IrAl6Si2 (P-62m)
functional: mBEEF
density of states within about 0.2 eV of the Fermi level: 0.191 states/eV per atom

rhombohedral CGaZr2(11-20) (R-3m), 8.2 Å thick layer
functional: DFT-LDA
density of states within about 0.2 eV of the Fermi level: 0.698 states/eV per atom

Ag2Al (P4/nmm), (100) surface, 4.3 Å film
functional: WC
remark: doubtful
density of states within about 0.2 eV of the Fermi level: 0.384 states/eV per atom

CoPt3Ni3, (010) film, about 7 Å thick (on the ordered crystal's own axes)
functional: r2SCAN meta-GGA
density of states within about 0.2 eV of the Fermi level: 0.980 states/eV per atom
spin polarisation near the Fermi level: -64.84 %
largest spin moment on one atom: 2.146 μB

tetragonal AlAu2BaGa(100) (I-4m2), 8.9 Å thick layer
functional: DFT (PBEsol)
density of states within about 0.2 eV of the Fermi level: 0.718 states/eV per atom

trigonal Au2Ge2MgSr (P-3m1)
functional: DFT (PBEsol)
density of states within about 0.2 eV of the Fermi level: 0.348 states/eV per atom
shear modulus (Hill average): 35.62 GPa
Young's modulus (Hill average): 91.76 GPa
elastic constant C11: 160.4 GPa
elastic constant C12: 66.43 GPa
elastic constant C13: 38.08 GPa

monoclinic AgFeO2 (silver ferrite) (C2/c), (001) surface, 7.4 Å thick layer
functional: DFT (PBEsol)
density of states within about 0.2 eV of the Fermi level: 0.452 states/eV per atom
spin polarisation near the Fermi level: -81.45 %
largest spin moment on one atom: 2.431 μB

tetragonal AsYZr(100) (I4/mmm), 6.1 Å thick layer
functional: r2SCAN meta-GGA
density of states within about 0.2 eV of the Fermi level: 1.177 states/eV per atom